Simulation summary

NiSiB2O6 in C2/c by r2SCAN+U => density 4.30 g/cm³, energy above competing phases 157 meV/atom
MgScN in P4_2/mmc by r2SCAN => density 3.06 g/cm³, energy above competing phases 272 meV/atom, cohesive energy 4.69 eV/atom, states at Fermi level 0.12 per eV per atom
Ag4CoS3 in I4/mmm by r2SCAN+rVV10 => density 7.34 g/cm³, energy above competing phases 250 meV/atom, cohesive energy 3.36 eV/atom, states at Fermi level 0.45 per eV per atom
Fe2AlSe4 in P-3m1 by r2SCAN => density 4.68 g/cm³, energy above competing phases 75 meV/atom, cohesive energy 3.85 eV/atom, states at Fermi level 0.21 per eV per atom
Cu4O in P2/m by r2SCAN => density 8.03 g/cm³, cohesive energy 3.95 eV/atom, states at Fermi level 0.255 per eV per atom
Pt2NiGa in I4/mmm by r2SCAN => density 15.59 g/cm³, energy above competing phases 15 meV/atom, cohesive energy 5.17 eV/atom, states at Fermi level 0.48 per eV per atom
BaMoSe4 in P4/nbm by r2SCAN => density 4.39 g/cm³, cohesive energy 3.99 eV/atom
BaYGe2 in Pmmn by r2SCAN => density 5.55 g/cm³, energy above competing phases 65 meV/atom, cohesive energy 4.26 eV/atom, states at Fermi level 0.41 per eV per atom
YC3N5 in P1 by r2SCAN+rVV10 => density 2.54 g/cm³, energy above competing phases 93 meV/atom, cohesive energy 6.23 eV/atom, states at Fermi level 0.00 per eV per atom
Ti3Mn3N in Fd-3m by r2SCAN => density 5.93 g/cm³, cohesive energy 4.74 eV/atom, states at Fermi level 0.792 per eV per atom
ScSi3N5 in Pbca by r2SCAN => density 3.32 g/cm³, energy above competing phases 51 meV/atom, cohesive energy 6.10 eV/atom
Cu4MnFeO6 in Cm by r2SCAN+U => density 5.63 g/cm³, energy above competing phases 22 meV/atom
Bi2CoO5 in P1 by r2SCAN+U+rVV10 => density 8.82 g/cm³, energy above competing phases 19 meV/atom
SrW5Si in I4/mmm by r2SCAN => density 12.89 g/cm³, cohesive energy 6.57 eV/atom, states at Fermi level 0.504 per eV per atom
Tl2NiGeO5 in P-1 by r2SCAN+U => density 8.01 g/cm³
AcTiO3 in Pnma by r2SCAN+U => density 8.13 g/cm³, energy above competing phases -69 meV/atom
Fe2Rh in P-3m1 by r2SCAN => density 9.22 g/cm³, energy above competing phases 2 meV/atom, cohesive energy 5.12 eV/atom, states at Fermi level 0.22 per eV per atom
FeOsO4 in P2/c by r2SCAN+U => density 8.16 g/cm³, energy above competing phases 18 meV/atom
CaBr2F8 in I422 by r2SCAN+rVV10 => density 3.49 g/cm³, energy above competing phases 29 meV/atom, cohesive energy 2.95 eV/atom
Rb2PtHg in Fm-3m by r2SCAN => density 7.08 g/cm³, cohesive energy 1.93 eV/atom
Cu3Nb2N3S in P1 by r2SCAN+rVV10 => density 6.98 g/cm³, energy above competing phases 104 meV/atom, cohesive energy 5.47 eV/atom
NiMo2O7 in C2/c by r2SCAN+U+rVV10 => density 5.38 g/cm³, energy above competing phases 11 meV/atom
ordered Mg0.75Zn0.25O in I4/mmm by r2SCAN => density 4.47 g/cm³, energy above competing phases 22 meV/atom, cohesive energy 4.86 eV/atom
NiInGaO4 in C2/c by r2SCAN+U => density 6.38 g/cm³